{"formula": "Au4ZnGe2", "sg": "P4/mmm", "xc": "PET-OMat-S (machine-learned potential)", "B0 [GPa]": 87}
{"formula": "orthorhombic La2CdPbO4Br2", "sg": "Amm2", "xc": "DFT (PBEsol)", "B0 [GPa]": 28}
{"formula": "trigonal Nb-V-Au compound Nb2VAu9", "sg": "P-3m1", "xc": "hybrid DFT (HSE06)", "remark": "doubtful", "mean atomic volume [Å^3/atom]": 17.9}
{"formula": "trigonal indium gallium phosphide InGaP2", "sg": "P3m1", "measured": "InGaP2 (phase not stated): band gap = 1.83 eV (p-type)", "xc": "AM05", "computed energy band gap [eV]": 0.66}